Simulation summary

Within one-shot HSE06 on r²SCAN+rVV10 orbitals and geometries, a free-standing (001) film of 6 cation layers cut from polar orthorhombic (Pca21) Hf0.5Zr0.5O2 (polar axis c, Hf and Zr in alternate planes, 1×2 cell, with 2 × (OH⁻ added on the positive face and H⁺ added on the negative face), doped with 2 Sc for Hf and 1 O vacancy per 53 Å² cell, dopants in the outermost cation layer at the polarization's positive face) (remark: the same calculation in r2SCAN+rVV10 missed its lab check; includes a lasting rearrangement of the host; includes a rearrangement of a face with the dopants in the middle) is found to have an E_seg relative to the middle of the film (negative means favorable) of -0.070 eV per Sc. Within PBEsol on r²SCAN+rVV10 geometries, an unsupported (110) slab of rutile TiO₂ (space group P42/mnm) containing 6 cation layers (dopants in the second cation layer: 2 Sc for Ti and 1 O vacancy in a bare 2×1 cell of 38 Å²) (remark: the same calculation in r2SCAN+rVV10 missed its lab check) is found to have an E_seg relative to the middle of the film (negative means favorable) of -0.197 eV per Sc.